Computed values

monoclinic thallium rhodium chloride TlRhCl$_6$ (C2, no. 5) by HSE06 → calculated band gap 2.87 eV
ScMg2Au (Cmcm) by r2SCAN → elastic constant (C11) 69.3 GPa, elastic constant (C12) 72.6 GPa, elastic constant (C13) 62.3 GPa, elastic constant (C22) 97.0 GPa, elastic constant (C23) 45.0 GPa, elastic constant (C33) 94.8 GPa
triclinic C$_5$H$_8$N$_2$O$_5$ (P$\bar{1}$, no. 2) by r2SCAN+rVV10 → shear modulus 10.4 GPa, Young's modulus 27.0 GPa, Poisson ratio 0.30, density 1.75 g/cm³, hydrostatic bulk modulus 18.1 GPa, universal anisotropy index 5.2
Mg3RhPd2Ga3 (P-62m) by r2SCAN → permittivity at 633 nm (ε1) -9.0, permittivity at 633 nm (ε2) 12
Sm3Ir4Sn13 (Pm-3n), 119Sn Mössbauer spectrum by r2SCAN → mean isomer shift against CaSnO3 or SnO2 2.05 mm/s
Rb2WCl4F2 (C2/m) by r2SCAN+U+rVV10 → electrons per atom (filled shells, F 2p) 5.6, band centre from the valence band top (filled shells, F 2p) -4.81 eV
rhombohedral magnesium silver antimonide MgAg$_4$Sb$_2$ (R$\bar{3}$m, no. 166) by r2SCAN → volume 21.0 Å³/atom
tetragonal calcium magnesium boride CaMgB$_{12}$ (P4/mmm, no. 123) by r2SCAN → formation energy -0.26 eV/atom
rhombohedral sodium lithium neptunium iodide NaLi$_2$NpI$_6$ (R3, no. 146) by r2SCAN+rVV10 → sizes of spin moments (with spin-orbit coupling, Np) 3.72 μB, net spin moment (with spin-orbit coupling) 3.88 μB per formula unit
Ce3Al (P21/m) by r2SCAN → mean Bader basin volume (Ce) 26.3 Å³, mean Bader basin volume (Al) 26.5 Å³
monoclinic scandium niobium gallium carbide Sc$_2$Nb$_4$Ga$_3$C$_3$ (C2/c, no. 15) by r2SCAN → plasma frequency 2.34 eV, rms Fermi velocity 2.37 ×10⁵ m/s, resistivity times mean free path 23.1 ×10⁻¹⁶ Ω m², lowest plasma frequency 2.04 eV, highest plasma frequency 2.64 eV, resistivity times mean free path along best axis 18.1 ×10⁻¹⁶ Ω m²
FeNiAl2 (P4/mmm) by r2SCAN (remark: metallic, and in good metals electrons carry most of the heat) → bulk over shear modulus 1.38, longitudinal sound speed 6.84 km/s, transverse sound speed 4.16 km/s, mean sound speed 4.59 km/s, Debye temperature 599 K, minimum lattice thermal conductivity 1.6 W/(m K)